orthorhombic MgSnAsP (I212121) by derived from AMSET without the carriers' screening of phonons (r2SCAN's bands fitted to HSE06's, with spin-orbit coupling), and from the phonons' Boltzmann equation (r2SCAN+rVV10) => maximum n-type thermoelectric figure of merit at 600 K (κ_L scaled from 300 K) 0.074
tetragonal MgHgCd2S4 (I-42m) by derived from AMSET without the carriers' screening of phonons (r2SCAN's bands fitted to HSE06's, with spin-orbit coupling), and from the phonons' Boltzmann equation (r2SCAN+rVV10) => maximum n-type thermoelectric figure of merit at 600 K (κ_L scaled from 300 K) 0.178